Calculated properties

VSnSe₄ (P-3m1), uniaxially strained by +1% along [11-20] by PBE+D3(BJ) → atomic volume 23 Å³/atom
Al₃NAs₂ (I-4m2) by PBEsol → bulk modulus B0 95 GPa
Ge₂SbGaTe₅ (P3m1), biaxially strained by +0.5% in the (0001) plane by LDA → atomic volume 27 Å³/atom
Ga₇PAs₆ (R3m), biaxially strained by -1.2% in the (0001) plane by PBE → (0001) out-of-plane strain 0.502 %